Simulation summary

CaF6LiSc (P-6); r²SCAN; lowest optical phonon at the zone centre (negative if imaginary): -141.4 cm⁻¹; mean electronic relative permittivity: 2.476; long-wavelength refractive index (mean over directions): 1.573; birefringence (extraordinary less ordinary index): 0.039
WC-type TeZr, +1.5% uniaxial strain along [11-20], other dimensions held; GGA-PBEsol; lowest optical phonon at the zone centre (negative if imaginary): 203.9 cm⁻¹
CsGdO2 (P63/mmc); HSE; lowest optical phonon at the zone centre (negative if imaginary): 33.32 cm⁻¹
NbVW (P3m1); MACE-MPA-0 (machine-learned potential); lowest optical phonon at the zone centre (negative if imaginary): 163.3 cm⁻¹